Simulation summary

| compound | symmetry | system | functional | avg. 1NN radial relaxation around the defect (+ outward, − inward) [Å] | maximum host-atom displacement [Å] |
|---|---|---|---|---|---|
| Bi1 Sb3 Se1 Te5 | Cm | neutral bismuth-on-antimony antisite (site 3 of 3), 30-atom supercell | PBE+D3(BJ) | 0.051 | 0.074 |
| Ge2 Si5 | Imm2 | neutral silicon-on-germanium antisite (site 3 of 4), 28-atom supercell | DFT (PBEsol) | -0.033 | 0.033 |
| Al1 As5 Ga2 In2 | Cm | neutral aluminum-on-gallium antisite (site 2 of 2), 30-atom supercell | r2SCAN meta-GGA | -0.004 | 0.005 |
| Al1 H1 Se2 | Pnma | neutral vacant selenium site (3-fold site), 32-atom supercell | DFT (PBEsol) | -1.721 | 1.984 |
| Hf2ZrNbO8 | Amm2 | neutral Zr-on-Hf antisite, 24-atom cell | DFT (PBEsol) | 0.012 | 0.031 |
| O3 S1 Sn2 | R-3m | neutral sulfur-on-tin antisite (6-fold site), 24-atom supercell | r2SCAN meta-GGA | 0.004 | 0.515 |
| Al1 As1 In1 P1 | Pmm2 | neutral phosphorus-on-arsenic antisite, 32-atom supercell | DFT (PBEsol) | -0.063 | 0.069 |
| Al1 In1 N4 Sc2 | Pmm2 | neutral vacant indium site, (001) biaxial strain ε = -1.6% (indexed on the ordered crystal's axes), 32 atoms per cell | DFT (PBEsol) | 0.030 | 0.101 |
| monoclinic sodium hydroxide | - | neutral vacant sodium site, 24-atom supercell | DFT (PBEsol) | -0.148 | 0.997 |
| Mo2 S3 Se5 W2 | P3m1 | neutral selenium-on-tungsten antisite (next to 3 S and 3 Se), 36-atom supercell | PBE+D3(BJ) | 0.127 | 0.196 |
| rock-salt barium sulphide | Fm-3m | neutral vacant sulfur site, 32-atom supercell | DFT (PBEsol) | 0.073 | 0.073 |
| Mn2 P2 Sr1 | P-3m1 | neutral vacant manganese site, 30-atom supercell | DFT (PBEsol) | 0.077 | 0.119 |
| Mo1 Ru6 W1 | P-6m2 | neutral tungsten-on-ruthenium antisite (site 2 of 2), 24-atom supercell | DFT (PBEsol) | 0.019 | 0.098 |
| Mg2 O6 Sn1 Ti1 | R3 | neutral vacant tin site, 40-atom supercell | DFT (PBEsol) | 0.212 | 0.309 |
| Al2 As1 Ga1 Sb2 | Cm | neutral vacant aluminum site, 30-atom supercell | r2SCAN meta-GGA | -0.286 | 0.403 |
| Al1 Ga2 O6 Sc1 | R3 | neutral aluminum-on-scandium antisite, 40-atom supercell | DFT (PBEsol) | -0.119 | 0.164 |
| C1 N1 Na1 O1 | R3m | neutral vacant nitrogen site, 52-atom supercell | r2SCAN meta-GGA | -0.371 | 0.371 |
| W3MoS8 | Pmm2 | neutral Mo-on-S antisite (site 2 of 4), 24-atom cell | r²SCAN+rVV10 | -0.040 | 0.057 |
| Hf1 O8 Ti3 | C222 | neutral vacant titanium site (site 2 of 2), 36-atom supercell | DFT (PBEsol) | 0.210 | 0.646 |
| Mo3 Se8 W1 | P-6m2 | neutral tungsten-on-molybdenum antisite (site 1 of 2), 48-atom supercell | r²SCAN+D3(BJ) | 0.000 | 0.006 |
| Al1 Br1 Cu1 N1 | I212121 | neutral vacant copper site, (001) biaxial strain ε = +1.6% (indexed on the ordered crystal's axes), 32 atoms per cell | DFT (PBEsol) | 0.066 | 0.091 |
| C1 N2 Nb3 | P-6m2 | neutral vacant carbon site, 24-atom supercell | DFT (PBEsol) | 0.029 | 0.029 |
| Mo1 S4 W1 | P-6m2 | neutral vacant tungsten site, 24-atom supercell | PBE+D3(BJ) | -0.001 | 0.078 |
| Hf1 O8 Ti2 Zr1 | Cm | neutral vacant oxygen site (site 2 of 8), 36-atom supercell | r2SCAN meta-GGA | 0.007 | 0.134 |
| N2 Nb1 V1 | Pmm2 | neutral vanadium-on-niobium antisite, 32-atom supercell | DFT (PBEsol) | -0.044 | 0.050 |
| Al3 Cu2 Ni1 | P2/m | neutral copper-on-nickel antisite, 24-atom supercell | DFT (PBE) | 0.037 | 0.049 |
| Al4 In2 N5 P1 | P3m1 | neutral vacant indium site (4-fold site), 36-atom supercell | DFT (PBEsol) | 0.121 | 0.436 |
| Ag1 Br3 Cl3 Cs2 In1 | Fmm2 | neutral vacant chlorine site (4-fold site), 30-atom supercell | DFT (PBEsol) | 0.195 | 0.215 |
| magnesium chromite (MgCr2O4) | I41/amd | neutral vacant magnesium site, 28-atom supercell | DFT (PBE) | 0.100 | 0.101 |
| Hf1 Nb1 S4 | P-3m1 | neutral vacant sulfur site (next to 3 Hf), 24-atom supercell | r²SCAN+D3(BJ) | -0.003 | 0.026 |
| Hf2 S3 Se1 | P3m1 | neutral vacant selenium site, 24-atom supercell | PBE+D3(BJ) | 0.039 | 0.039 |
| Cl1 H1 Pb1 | P63/mmc | neutral vacant hydrogen site, 24-atom supercell | DFT (PBEsol) | 0.069 | 0.075 |